{"formula": "Mo(111) with adsorbed MoO2Br", "xc": "RPBE//rev-vdW-DF2", "remark": "the same calculation in rev-vdW-DF2 missed its lab check on binding energies", "harmonic Gibbs free energy of adsorption at 10 Pa and 200 °C [eV]": -3.85, "harmonic Gibbs free energy of adsorption at 10 Pa and 300 °C [eV]": -3.54, "harmonic Gibbs free energy of adsorption at 10 Pa and 400 °C [eV]": -3.23}